Crystal	Space group	Functional	Result
NaSr<sub>2</sub>OsO<sub>6</sub>	P2<sub>1</sub>/c	r2SCAN	μ_0M_s 0.087 T; spin polarisation at the Fermi level 100 %
SnSiF6	Fm-3m	r2SCAN	Pugh's ductility index (B/G) 4.01; longitudinal acoustic velocity 5.07 km s⁻¹; v<sub>t</sub> 2.19 km s⁻¹; average acoustic velocity 2.48 km s⁻¹; Θ<sub>D</sub> 286 K; minimal lattice thermal conductivity (k<sub>min</sub>) 0.79 W/m·K
Fe<sub>4</sub>Ti<sub>2</sub>O<sub>9</sub>	P-1	r²SCAN+U	effective electron mass along a direction 27° from [010] 26 m_0; electron effective mass m<sub>e</sub>* at 12° to [011] 40 m_0; electron effective mass at 11° from the normal to the bc plane 45 m_0
VCrFe<sub>2</sub>	Cmm2	r2SCAN	size of the Cr NMR quadrupolar coupling C<sub>Q</sub> 1.99 MHz; position of the highest-frequency peak in the chromium NQR spectrum 1.04 MHz